DFT results

| crystal | case | theory | remark | result |
|---|---|---|---|---|
| an adlayer of Cp on Mo(321) | 1.67 nm² cell | optB88-vdW//rev-vdW-DF2 | not checked against measurements | mean reaction energy per adsorbate for forming the adlayer from CH<sub>4</sub>(g) and H<sub>2</sub>(g), at 4.2 nm⁻² 4.25 eV |
| CH<sub>3</sub>O adsorbed on Hf/N-terminated HfN(100) | supercell area of 1.03 nm² | r2SCAN+rVV10//rev-vdW-DF2 | not checked against measurements; lies above a mixture of thinner and denser layers in rev-vdW-DF2; the program warned about an electronic state | E<sub>f</sub>/adsorbate (mean) at 2.9 per nm², gas references CH<sub>4</sub>, H<sub>2</sub>O and H<sub>2</sub> -0.96 eV; E<sub>f</sub>/adsorbate (mean) at 3.9 per nm², gas references CH<sub>4</sub>, H<sub>2</sub>O and H<sub>2</sub> -0.96 eV; E<sub>f</sub>/adsorbate (mean) at 5.8 per nm², gas references CH<sub>4</sub>, H<sub>2</sub>O and H<sub>2</sub> -0.98 eV |
| an adlayer of atomic F on Si-terminated C49-TiSi2(021) (axes a < c < b) | 1.36 nm² cell | optB88-vdW//rev-vdW-DF2 | not checked against measurements; the surface itself rearranges; at best metastable in rev-vdW-DF2; may be far too high, as forms that rebuild the surface were set aside | adsorbate formation energy averaged over the layer, 22.1 nm⁻², with the chemical potential set by F<sub>2</sub>(g) -3.87 eV |
| CH<sub>2</sub>CHCH<sub>2</sub>* adlayer on Ni–Si-terminated NiSi(010) (cell axes b < a < c) | supercell area of 1.16 nm² | r2SCAN+rVV10//rev-vdW-DF2 | not checked against measurements | mean reaction energy per adsorbate for forming the adlayer from CH<sub>4</sub>(g) and H<sub>2</sub>(g), at 0.9 nm⁻² 1.55 eV; mean reaction energy per adsorbate for forming the adlayer from CH<sub>4</sub>(g) and H<sub>2</sub>(g), at 2.6 nm⁻² 1.68 eV; mean reaction energy per adsorbate for forming the adlayer from CH<sub>4</sub>(g) and H<sub>2</sub>(g), at 3.5 nm⁻² 1.93 eV; mean reaction energy per adsorbate for forming the adlayer from CH<sub>4</sub>(g) and H<sub>2</sub>(g), at 4.3 nm⁻² 2.13 eV; mean reaction energy per adsorbate for forming the adlayer from CH<sub>4</sub>(g) and H<sub>2</sub>(g), at 5.2 nm⁻² 2.48 eV; mean reaction energy per adsorbate for forming the adlayer from CH<sub>4</sub>(g) and H<sub>2</sub>(g), at 6.9 nm⁻² 3.12 eV |
| an adlayer of atomic Mo on Mo/N-terminated β-Mo2N(001) | 1.08 nm² cell | RPBE//rev-vdW-DF2 | not checked against measurements | adlayer formation energy per adsorbate at 0.9/nm², with bulk Mo as the reference state 2.14 eV |
| OH adsorbed on Al/Rh-terminated RhAl(110) | supercell area of 1.01 nm² | r2SCAN+rVV10//rev-vdW-DF2 | not checked against measurements; the surface itself rearranges | mean reaction energy per adsorbate for forming the adlayer from H<sub>2</sub>O(g) and H<sub>2</sub>(g), at 9.9 nm⁻² -0.77 eV; mean reaction energy per adsorbate for forming the adlayer from H<sub>2</sub>O(g) and H<sub>2</sub>(g), at 11.9 nm⁻² -0.77 eV; mean reaction energy per adsorbate for forming the adlayer from H<sub>2</sub>O(g) and H<sub>2</sub>(g), at 13.8 nm⁻² -0.76 eV |
| an adlayer of NH on Ru(0001) | 1.02 nm² cell | RPBE//rev-vdW-DF2 | a forced packing, past saturation | mean reaction energy per adsorbate for forming the adlayer from NH<sub>3</sub>(g) and H<sub>2</sub>(g), at 16.7 nm⁻² 1.19 eV |
| an adlayer of MeCp on Si-terminated ZrSi2(021) (axes c < a < b) | 1.53 nm² cell | optB88-vdW//rev-vdW-DF2 | not checked against measurements | mean reaction energy per adsorbate for forming the adlayer from CH<sub>4</sub>(g) and H<sub>2</sub>(g), at 0.7 nm⁻² 5.33 eV; mean reaction energy per adsorbate for forming the adlayer from CH<sub>4</sub>(g) and H<sub>2</sub>(g), at 1.3 nm⁻² 5.34 eV; mean reaction energy per adsorbate for forming the adlayer from CH<sub>4</sub>(g) and H<sub>2</sub>(g), at 2.0 nm⁻² 5.48 eV; mean reaction energy per adsorbate for forming the adlayer from CH<sub>4</sub>(g) and H<sub>2</sub>(g), at 2.6 nm⁻² 5.62 eV; mean reaction energy per adsorbate for forming the adlayer from CH<sub>4</sub>(g) and H<sub>2</sub>(g), at 3.3 nm⁻² 5.70 eV; mean reaction energy per adsorbate for forming the adlayer from CH<sub>4</sub>(g) and H<sub>2</sub>(g), at 3.9 nm⁻² 5.87 eV |
| adlayer of acac on Si-terminated CoSi2(111) | 1.12 nm² cell, acac: acetylacetonate | RPBE//rev-vdW-DF2 | not checked against measurements | E<sub>f</sub>/adsorbate (mean) at 0.9 per nm², gas references CH<sub>4</sub>, H<sub>2</sub>O and H<sub>2</sub> 6.24 eV; E<sub>f</sub>/adsorbate (mean) at 1.8 per nm², gas references CH<sub>4</sub>, H<sub>2</sub>O and H<sub>2</sub> 6.32 eV; E<sub>f</sub>/adsorbate (mean) at 2.7 per nm², gas references CH<sub>4</sub>, H<sub>2</sub>O and H<sub>2</sub> 6.60 eV |
| SiH/Mo<sub>5</sub>Si<sub>3</sub>(110) adlayer system with Si termination | supercell area of 1.01 nm² | optB88-vdW//rev-vdW-DF2 | not checked against measurements; at best metastable in rev-vdW-DF2 | mean reaction energy per adsorbate for forming the adlayer from SiH<sub>4</sub>(g) and H<sub>2</sub>(g), at 17.9 nm⁻² 0.38 eV |
| atomic B adlayer on Ir(111) | supercell area of 1.03 nm² | r2SCAN+rVV10//rev-vdW-DF2 | - | mean reaction energy per adsorbate for forming the adlayer from BH<sub>3</sub>(g) and H<sub>2</sub>(g), at 1.0 nm⁻² -1.64 eV; mean reaction energy per adsorbate for forming the adlayer from BH<sub>3</sub>(g) and H<sub>2</sub>(g), at 3.9 nm⁻² -1.50 eV; mean reaction energy per adsorbate for forming the adlayer from BH<sub>3</sub>(g) and H<sub>2</sub>(g), at 7.8 nm⁻² -1.39 eV; mean reaction energy per adsorbate for forming the adlayer from BH<sub>3</sub>(g) and H<sub>2</sub>(g), at 9.7 nm⁻² -1.36 eV; mean reaction energy per adsorbate for forming the adlayer from BH<sub>3</sub>(g) and H<sub>2</sub>(g), at 11.6 nm⁻² -1.32 eV; mean reaction energy per adsorbate for forming the adlayer from BH<sub>3</sub>(g) and H<sub>2</sub>(g), at 23.3 nm⁻² -1.19 eV |
| an adlayer of NH2 on Ni-terminated δ-Ni2Si(100) (axes b < a < c) | 1.05 nm² cell | RPBE//rev-vdW-DF2 | not checked against measurements; the surface itself rearranges | mean reaction energy per adsorbate for forming the adlayer from NH<sub>3</sub>(g) and H<sub>2</sub>(g), at 11.5 nm⁻² 0.42 eV; mean reaction energy per adsorbate for forming the adlayer from NH<sub>3</sub>(g) and H<sub>2</sub>(g), at 14.3 nm⁻² 0.76 eV |
| an adlayer of atomic O on Al-terminated γ-TiAl(110) | 1.37 nm² cell | optB88-vdW//rev-vdW-DF2 | not checked against measurements; lies above a mixture of thinner and denser layers in rev-vdW-DF2 | adsorbate formation energy averaged over the layer, 2.2 nm⁻², with the chemical potential set by O<sub>2</sub>(g) -4.70 eV; adsorbate formation energy averaged over the layer, 4.4 nm⁻², with the chemical potential set by O<sub>2</sub>(g) -4.63 eV |
| an adlayer of atomic O on Si-terminated PtSi(011) (axes b < a < c) | 1.58 nm² cell | r2SCAN+rVV10//rev-vdW-DF2 | not checked against measurements; the surface itself rearranges; lies above a mixture of thinner and denser layers in rev-vdW-DF2 | adsorbate formation energy averaged over the layer, 2.5 nm⁻², with the chemical potential set by O<sub>2</sub>(g) -2.90 eV |
| N(CH<sub>3</sub>)<sub>2</sub>/TaSi<sub>2</sub>(10-12) adlayer system with Si termination | supercell area of 1.53 nm² | optB88-vdW//rev-vdW-DF2 | not checked against measurements; the surface itself rearranges | E<sub>f</sub>/adsorbate (mean) at 4.6 per nm², gas references CH<sub>4</sub>, NH<sub>3</sub> and H<sub>2</sub> 0.99 eV; E<sub>f</sub>/adsorbate (mean) at 5.2 per nm², gas references CH<sub>4</sub>, NH<sub>3</sub> and H<sub>2</sub> 1.17 eV; E<sub>f</sub>/adsorbate (mean) at 5.9 per nm², gas references CH<sub>4</sub>, NH<sub>3</sub> and H<sub>2</sub> 1.40 eV |
| Si(ads) on Ti<sub>5</sub>Si<sub>3</sub>(0001), mixed Si–Ti termination | supercell area of 1.44 nm² | optB88-vdW//rev-vdW-DF2 | not checked against measurements; lies above a mixture of thinner and denser layers in rev-vdW-DF2; its magnetic state may differ from rev-vdW-DF2's | mean reaction energy per adsorbate for forming the adlayer from SiH<sub>4</sub>(g) and H<sub>2</sub>(g), at 14.6 nm⁻² -0.23 eV |
| adlayer of MeCp on Al/Sc-terminated Al3Sc(111) | supercell area of 2.03 nm² | rev-vdW-DF2 | not checked against measurements | mean reaction energy per adsorbate for forming the adlayer from CH<sub>4</sub>(g) and H<sub>2</sub>(g), at 0.5 nm⁻² 4.85 eV; mean reaction energy per adsorbate for forming the adlayer from CH<sub>4</sub>(g) and H<sub>2</sub>(g), at 1.0 nm⁻² 4.90 eV; mean reaction energy per adsorbate for forming the adlayer from CH<sub>4</sub>(g) and H<sub>2</sub>(g), at 1.5 nm⁻² 4.95 eV; mean reaction energy per adsorbate for forming the adlayer from CH<sub>4</sub>(g) and H<sub>2</sub>(g), at 2.0 nm⁻² 5.02 eV |
| an adlayer of atomic Cl on Rh(111) | 1.01 nm² cell | rev-vdW-DF2 | a forced packing, past saturation | adsorbate formation energy averaged over the layer, 12.9 nm⁻², with the chemical potential set by Cl<sub>2</sub>(g) -1.08 eV |
| EtCp-covered IrAl(110) with Al/Ir termination | supercell area of 1.79 nm² | r2SCAN+rVV10//rev-vdW-DF2 | not checked against measurements | mean reaction energy per adsorbate for forming the adlayer from CH<sub>4</sub>(g) and H<sub>2</sub>(g), at 0.6 nm⁻² 6.36 eV; mean reaction energy per adsorbate for forming the adlayer from CH<sub>4</sub>(g) and H<sub>2</sub>(g), at 1.1 nm⁻² 6.36 eV; mean reaction energy per adsorbate for forming the adlayer from CH<sub>4</sub>(g) and H<sub>2</sub>(g), at 1.7 nm⁻² 6.46 eV; mean reaction energy per adsorbate for forming the adlayer from CH<sub>4</sub>(g) and H<sub>2</sub>(g), at 2.2 nm⁻² 6.52 eV; mean reaction energy per adsorbate for forming the adlayer from CH<sub>4</sub>(g) and H<sub>2</sub>(g), at 2.8 nm⁻² 6.72 eV; mean reaction energy per adsorbate for forming the adlayer from CH<sub>4</sub>(g) and H<sub>2</sub>(g), at 3.9 nm⁻² 6.97 eV |
| an adlayer of atomic H on Al-terminated NiAl(100) | 1.0 nm² cell | RPBE//rev-vdW-DF2 | not checked against measurements | adsorbate formation energy averaged over the layer, 1.0 nm⁻², with the chemical potential set by H<sub>2</sub>(g) -0.42 eV; adsorbate formation energy averaged over the layer, 4.0 nm⁻², with the chemical potential set by H<sub>2</sub>(g) -0.36 eV; adsorbate formation energy averaged over the layer, 6.0 nm⁻², with the chemical potential set by H<sub>2</sub>(g) -0.32 eV; adsorbate formation energy averaged over the layer, 8.0 nm⁻², with the chemical potential set by H<sub>2</sub>(g) -0.27 eV; adsorbate formation energy averaged over the layer, 10.0 nm⁻², with the chemical potential set by H<sub>2</sub>(g) -0.23 eV; adsorbate formation energy averaged over the layer, 12.1 nm⁻², with the chemical potential set by H<sub>2</sub>(g) -0.16 eV |
| atomic Cl adlayer on Co/Si-terminated CoSi(100) | supercell area of 1.17 nm² | RPBE//rev-vdW-DF2 | not checked against measurements | adsorbate formation energy averaged over the layer, 0.9 nm⁻², with the chemical potential set by Cl<sub>2</sub>(g) -1.71 eV; adsorbate formation energy averaged over the layer, 3.4 nm⁻², with the chemical potential set by Cl<sub>2</sub>(g) -1.69 eV; adsorbate formation energy averaged over the layer, 5.1 nm⁻², with the chemical potential set by Cl<sub>2</sub>(g) -1.66 eV; adsorbate formation energy averaged over the layer, 6.0 nm⁻², with the chemical potential set by Cl<sub>2</sub>(g) -1.53 eV; adsorbate formation energy averaged over the layer, 6.8 nm⁻², with the chemical potential set by Cl<sub>2</sub>(g) -1.43 eV |
| atomic B adlayer on W(110) | supercell area of 1.14 nm² | optB88-vdW//rev-vdW-DF2 | - | mean reaction energy per adsorbate for forming the adlayer from BH<sub>3</sub>(g) and H<sub>2</sub>(g), at 0.9 nm⁻² -1.05 eV; mean reaction energy per adsorbate for forming the adlayer from BH<sub>3</sub>(g) and H<sub>2</sub>(g), at 5.3 nm⁻² -1.39 eV; mean reaction energy per adsorbate for forming the adlayer from BH<sub>3</sub>(g) and H<sub>2</sub>(g), at 7.9 nm⁻² -1.39 eV; mean reaction energy per adsorbate for forming the adlayer from BH<sub>3</sub>(g) and H<sub>2</sub>(g), at 14.9 nm⁻² -1.31 eV; mean reaction energy per adsorbate for forming the adlayer from BH<sub>3</sub>(g) and H<sub>2</sub>(g), at 16.7 nm⁻² -1.28 eV; mean reaction energy per adsorbate for forming the adlayer from BH<sub>3</sub>(g) and H<sub>2</sub>(g), at 23.7 nm⁻² -1.26 eV |
| layer of atomically adsorbed N on the (010) facet of ScSi terminated by scandium and silicon (indexed with c < a < b) | supercell area of 1.16 nm² | rev-vdW-DF2 | not checked against measurements; lies above a mixture of thinner and denser layers in rev-vdW-DF2 | adsorbate formation energy averaged over the layer, 3.4 nm⁻², with the chemical potential set by N<sub>2</sub>(g) -1.17 eV; adsorbate formation energy averaged over the layer, 5.2 nm⁻², with the chemical potential set by N<sub>2</sub>(g) -1.15 eV |
| copper (111) surface with adsorbed CH<sub>3</sub>O | supercell area of 0.9 nm² | optB88-vdW//rev-vdW-DF2 | the surface itself rearranges; at best metastable in rev-vdW-DF2; a forced packing, past saturation | E<sub>f</sub>/adsorbate (mean) at 11.1 per nm², gas references CH<sub>4</sub>, H<sub>2</sub>O and H<sub>2</sub> 1.48 eV |